Q: What does PET-OMat-S (machine-learned potential) give for AgRh₄Ti₅ (P4/mmm, tetragonal)?
A: The elastic constant C44 is 58.95 GPa, the Poisson's ratio (Hill average) is 0.357, the longitudinal speed of sound in a polycrystal is 5.215 km/s, the transverse speed of sound in a polycrystal is 2.456 km/s and the elastic Debye temperature is 330.1 K.